Simulation summary

When Cs2SrZn2S4 (C2/m) is calculated with r2SCAN, the mean atomic volume is 28.2 Å3/atom.

When In₂S₂Se (R3̄m, No. 166) is calculated with HSE06+D3, the electron effective mass is 0.26 m_e.